Calculated properties

| Formula | Space group | Functional | Remark | Result |
|---|---|---|---|---|
| InSnNi | Imma | SevenNet-0 (machine-learned potential) | - | isotropic shear modulus μ (Hill approximation) 12.47 GPa; isotropic Young's modulus in the Voigt–Reuss–Hill (VRH) scheme 35.72 GPa; Poisson's ratio from the Hill-averaged bulk and shear moduli 0.432; aggregate compressional wave velocity VP 3.618 km/s; polycrystalline shear wave velocity 1.254 km/s; Debye temperature from elastic constants 155.4 K |
| Zn2Ni3Cr | P4/mmm | PET-OMat-S (machine-learned potential) | - | isotropic shear modulus μ (Hill approximation) 74.72 GPa; isotropic Young's modulus in the Voigt–Reuss–Hill (VRH) scheme 194.8 GPa; second-order elastic constant C11 280.4 GPa; second-order elastic constant C12 74.99 GPa; second-order elastic constant C13 139.5 GPa; second-order elastic constant C33 220.5 GPa |
| AlIn3P2Sb2 | Cmm2 | DFT (PBEsol) | - | isotropic shear modulus μ (Hill approximation) 26.64 GPa; isotropic Young's modulus in the Voigt–Reuss–Hill (VRH) scheme 68.88 GPa; Poisson's ratio from the Hill-averaged bulk and shear moduli 0.293; empirically estimated Vickers hardness 4.022 GPa; aggregate compressional wave velocity VP 4.279 km/s; polycrystalline shear wave velocity 2.316 km/s |
| Sc4C2SbAs | P-6m2 | PET-OMat-S (machine-learned potential) | - | isotropic shear modulus μ (Hill approximation) 64.41 GPa; isotropic Young's modulus in the Voigt–Reuss–Hill (VRH) scheme 159.5 GPa; second-order elastic constant C11 183.3 GPa; second-order elastic constant C12 76.08 GPa; second-order elastic constant C13 40.48 GPa; second-order elastic constant C33 232.2 GPa |
| AlAuSc2 | P4/mmm | PET-OMat-S (machine-learned potential) | - | isotropic shear modulus μ (Hill approximation) 29.99 GPa; isotropic Young's modulus in the Voigt–Reuss–Hill (VRH) scheme 80.42 GPa; second-order elastic constant C11 109.4 GPa; second-order elastic constant C12 62.86 GPa; second-order elastic constant C13 81.04 GPa; second-order elastic constant C33 89.56 GPa |
| HfS2BrCl | P1 | PET-MAD-S 1.6+D3(BJ) (machine-learned potential) | - | isotropic shear modulus μ (Hill approximation) 14.11 GPa; isotropic Young's modulus in the Voigt–Reuss–Hill (VRH) scheme 35.01 GPa; frequency of the highest optical mode at Γ in the computed cell 537.5 cm-1; excess enthalpy over a mechanical mixture of P-1 HfS2Br2 and P-1 HfS2Cl2 3.985 meV per atom; Poisson's ratio from the Hill-averaged bulk and shear moduli 0.240 |
| LaZrCo2Sn2 | P-3m1 | MACE-MPA-0 (machine-learned potential) | - | isotropic shear modulus μ (Hill approximation) 62.05 GPa; isotropic Young's modulus in the Voigt–Reuss–Hill (VRH) scheme 156.0 GPa; second-order elastic constant C11 203.6 GPa; second-order elastic constant C12 75.05 GPa; second-order elastic constant C13 67.30 GPa; second-order elastic constant C33 149.2 GPa |
| Cu2SnO2 | C2/c | PET-MAD-S 1.6 (machine-learned potential) | - | isotropic shear modulus μ (Hill approximation) 27.39 GPa; isotropic Young's modulus in the Voigt–Reuss–Hill (VRH) scheme 73.17 GPa; Poisson's ratio from the Hill-averaged bulk and shear moduli 0.336; aggregate compressional wave velocity VP 4.048 km/s; polycrystalline shear wave velocity 2.014 km/s; Debye temperature from elastic constants 281.5 K |
| SnPbMgS3 | P3m1 | PET-OMat-S (machine-learned potential) | - | isotropic shear modulus μ (Hill approximation) 28.65 GPa; isotropic Young's modulus in the Voigt–Reuss–Hill (VRH) scheme 73.77 GPa; second-order elastic constant C11 85.90 GPa; second-order elastic constant C12 36.41 GPa; second-order elastic constant C13 45.05 GPa; second-order elastic constant C33 99.23 GPa |
| Rh6Mg2C | Fm-3m | PET-MAD-S 1.6 (machine-learned potential) | - | isotropic shear modulus μ (Hill approximation) 89.95 GPa; isotropic Young's modulus in the Voigt–Reuss–Hill (VRH) scheme 234.8 GPa; second-order elastic constant C11 283.6 GPa; second-order elastic constant C12 159.5 GPa; second-order elastic constant C44 115.4 GPa; Poisson's ratio from the Hill-averaged bulk and shear moduli 0.305 |
| NiYB2 | Amm2 | PET-OMat-S (machine-learned potential) | - | isotropic shear modulus μ (Hill approximation) 58.08 GPa; isotropic Young's modulus in the Voigt–Reuss–Hill (VRH) scheme 151.1 GPa; frequency of the highest optical mode at Γ in the computed cell 987.4 cm-1; Poisson's ratio from the Hill-averaged bulk and shear moduli 0.301; aggregate compressional wave velocity VP 6.279 km/s; polycrystalline shear wave velocity 3.352 km/s |
| AlCoMnTa | F-43m | PET-OMat-S+D3(BJ) (machine-learned potential) | - | isotropic shear modulus μ (Hill approximation) 136.1 GPa; isotropic Young's modulus in the Voigt–Reuss–Hill (VRH) scheme 339.1 GPa; second-order elastic constant C11 406.7 GPa; second-order elastic constant C12 129.6 GPa; second-order elastic constant C44 134.5 GPa; Poisson's ratio from the Hill-averaged bulk and shear moduli 0.245 |
| Ba3P2O2S6 | P-3m1 | DFT (PBEsol) | - | isotropic shear modulus μ (Hill approximation) 14.47 GPa; isotropic Young's modulus in the Voigt–Reuss–Hill (VRH) scheme 38.25 GPa; second-order elastic constant C11 42.91 GPa; second-order elastic constant C12 28.91 GPa; second-order elastic constant C13 22.63 GPa |
| InCdRbF6 | P312 | DFT (PBEsol) | - | isotropic shear modulus μ (Hill approximation) 10.75 GPa; isotropic Young's modulus in the Voigt–Reuss–Hill (VRH) scheme 28.52 GPa; second-order elastic constant C11 59.80 GPa; second-order elastic constant C12 36.96 GPa; second-order elastic constant C13 17.44 GPa |
| RuKO3 | P21/m | MACE-MPA-0 (machine-learned potential) | - | isotropic shear modulus μ (Hill approximation) 21.96 GPa; isotropic Young's modulus in the Voigt–Reuss–Hill (VRH) scheme 57.69 GPa; Poisson's ratio from the Hill-averaged bulk and shear moduli 0.313; aggregate compressional wave velocity VP 4.381 km/s; polycrystalline shear wave velocity 2.284 km/s; Debye temperature from elastic constants 309.6 K |
| InVTiC | P63mc | PET-OMat-S (machine-learned potential) | - | isotropic shear modulus μ (Hill approximation) 89.87 GPa; isotropic Young's modulus in the Voigt–Reuss–Hill (VRH) scheme 219.1 GPa; second-order elastic constant C11 253.1 GPa; second-order elastic constant C12 68.64 GPa; second-order elastic constant C13 71.76 GPa; second-order elastic constant C33 239.2 GPa |
| SiSbSe3 | R-3 | rVV10 | - | isotropic shear modulus μ (Hill approximation) 14.67 GPa; isotropic Young's modulus in the Voigt–Reuss–Hill (VRH) scheme 37.91 GPa; second-order elastic constant C11 74.98 GPa; second-order elastic constant C12 28.57 GPa; second-order elastic constant C13 15.32 GPa; second-order elastic constant C33 33.26 GPa |
| Hf2MgC | R-3m | PET-OMAD-S (machine-learned potential) | - | isotropic shear modulus μ (Hill approximation) 58.61 GPa; isotropic Young's modulus in the Voigt–Reuss–Hill (VRH) scheme 144.7 GPa; second-order elastic constant C11 229.1 GPa; second-order elastic constant C12 53.26 GPa; second-order elastic constant C13 32.71 GPa; second-order elastic constant C33 145.5 GPa |
| IrPdGe2 | Pmc21 | SevenNet-l3i5 (machine-learned potential) | - | isotropic shear modulus μ (Hill approximation) 28.93 GPa; isotropic Young's modulus in the Voigt–Reuss–Hill (VRH) scheme 80.69 GPa; Poisson's ratio from the Hill-averaged bulk and shear moduli 0.394; aggregate compressional wave velocity VP 3.842 km/s; polycrystalline shear wave velocity 1.604 km/s; Debye temperature from elastic constants 212.7 K |
| SnIn2CdO6 | R-3 | DFT (PBEsol) | - | isotropic shear modulus μ (Hill approximation) 55.75 GPa; isotropic Young's modulus in the Voigt–Reuss–Hill (VRH) scheme 146.8 GPa; second-order elastic constant C11 245.2 GPa; second-order elastic constant C12 122.2 GPa; second-order elastic constant C13 75.22 GPa |
| ZrSrBa5O8 | Immm | rigid-ion Morse (force field) | - | isotropic shear modulus μ (Hill approximation) 32.55 GPa; isotropic Young's modulus in the Voigt–Reuss–Hill (VRH) scheme 82.47 GPa; frequency of the highest optical mode at Γ in the computed cell 652.7 cm-1; excess enthalpy over a mechanical mixture of Fm-3m Sr6ZrO8 and Fm-3m Ba6ZrO8 7.414 meV per atom; Poisson's ratio from the Hill-averaged bulk and shear moduli 0.267; aggregate compressional wave velocity VP 4.370 km/s |
| Rb4HClBr2 | P2/m | optB88-vdW | - | isotropic shear modulus μ (Hill approximation) 7.88 GPa; isotropic Young's modulus in the Voigt–Reuss–Hill (VRH) scheme 20.16 GPa; Poisson's ratio from the Hill-averaged bulk and shear moduli 0.279; aggregate compressional wave velocity VP 2.895 km/s; polycrystalline shear wave velocity 1.603 km/s |
| CdMgSi2S6 | R3 | MACE-MPA-0 (machine-learned potential) | - | isotropic shear modulus μ (Hill approximation) 26.49 GPa; isotropic Young's modulus in the Voigt–Reuss–Hill (VRH) scheme 70.69 GPa; frequency of the highest optical mode at Γ in the computed cell 402.3 cm-1; excess enthalpy over a mechanical mixture of R-3 MgSiS3 and R-3 CdSiS3 4.359 meV per atom; Poisson's ratio from the Hill-averaged bulk and shear moduli 0.334; aggregate compressional wave velocity VP 5.584 km/s |
| ordered Ta0.5Nb0.5Pd2 | Pmmm | PET-OMAD-S (machine-learned potential) | - | isotropic shear modulus μ (Hill approximation) 80.93 GPa; isotropic Young's modulus in the Voigt–Reuss–Hill (VRH) scheme 215.0 GPa; Poisson's ratio from the Hill-averaged bulk and shear moduli 0.328; aggregate compressional wave velocity VP 4.998 km/s; polycrystalline shear wave velocity 2.527 km/s; Debye temperature from elastic constants 339.9 K |
| Sc3Sb2Se | Immm | PET-OMAD-S (machine-learned potential) | - | isotropic shear modulus μ (Hill approximation) 41.93 GPa; isotropic Young's modulus in the Voigt–Reuss–Hill (VRH) scheme 106.7 GPa; Poisson's ratio from the Hill-averaged bulk and shear moduli 0.272; aggregate compressional wave velocity VP 4.915 km/s; polycrystalline shear wave velocity 2.750 km/s; Debye temperature from elastic constants 321.3 K |
| ScHfZr2 | P4/mmm | PET-OMat-S (machine-learned potential) | - | isotropic shear modulus μ (Hill approximation) 33.37 GPa; isotropic Young's modulus in the Voigt–Reuss–Hill (VRH) scheme 87.49 GPa; second-order elastic constant C11 110.5 GPa; second-order elastic constant C12 58.88 GPa; second-order elastic constant C13 62.35 GPa; second-order elastic constant C33 106.3 GPa |
| Zn2CaCs2Se3S | Cm | DFT (PBEsol) | - | isotropic shear modulus μ (Hill approximation) 17.62 GPa; isotropic Young's modulus in the Voigt–Reuss–Hill (VRH) scheme 43.67 GPa; Poisson's ratio from the Hill-averaged bulk and shear moduli 0.239; aggregate compressional wave velocity VP 3.317 km/s; polycrystalline shear wave velocity 1.942 km/s |
| LiSrAs | P-6m2 | PET-OMat-S (machine-learned potential) | - | isotropic shear modulus μ (Hill approximation) 24.70 GPa; isotropic Young's modulus in the Voigt–Reuss–Hill (VRH) scheme 60.39 GPa; second-order elastic constant C11 83.09 GPa; second-order elastic constant C12 21.09 GPa; second-order elastic constant C13 10.10 GPa; second-order elastic constant C33 78.69 GPa |
| Pb3Y6O2 | I4/mmm | MACE-MPA-0 (machine-learned potential) | - | isotropic shear modulus μ (Hill approximation) 26.93 GPa; isotropic Young's modulus in the Voigt–Reuss–Hill (VRH) scheme 69.38 GPa; second-order elastic constant C11 89.05 GPa; second-order elastic constant C12 48.26 GPa; second-order elastic constant C13 26.76 GPa; second-order elastic constant C33 109.4 GPa |
| CoPt5Cu6 | P-62m | r2SCAN meta-GGA | doubtful | isotropic shear modulus μ (Hill approximation) 68.03 GPa; isotropic Young's modulus in the Voigt–Reuss–Hill (VRH) scheme 183.8 GPa; frequency of the highest optical mode at Γ in the computed cell 236.5 cm-1; excess enthalpy over a mechanical mixture of P63/mmc CoCu and P63/mmc PtCu 12.72 meV per atom; Poisson's ratio from the Hill-averaged bulk and shear moduli 0.351; aggregate compressional wave velocity VP 4.492 km/s |
| PtS2 | Fd-3m | PET-OMAD-S (machine-learned potential) | - | isotropic shear modulus μ (Hill approximation) 24.41 GPa; isotropic Young's modulus in the Voigt–Reuss–Hill (VRH) scheme 61.92 GPa; second-order elastic constant C11 68.48 GPa; second-order elastic constant C12 32.63 GPa; second-order elastic constant C44 30.02 GPa; Poisson's ratio from the Hill-averaged bulk and shear moduli 0.269 |
| CaYTeSe | R3m | PET-OMat-S (machine-learned potential) | - | isotropic shear modulus μ (Hill approximation) 30.03 GPa; isotropic Young's modulus in the Voigt–Reuss–Hill (VRH) scheme 75.63 GPa; second-order elastic constant C11 90.42 GPa; second-order elastic constant C12 26.62 GPa; second-order elastic constant C13 39.29 GPa; second-order elastic constant C33 79.61 GPa |